Formula & Space group & Method & Calculated band gap [eV] \\
\hline
Ni2ScLaP2 & #164 & r2SCAN & 0.0 \\
Y2RbCsSe4 & #187 & HSE06 & 2.8 \\
AgTl2LiF8 & #2 & HSE06 & 1.2 \\
Pb(HF2)2 & Fddd & HSE06 & 6.7 \\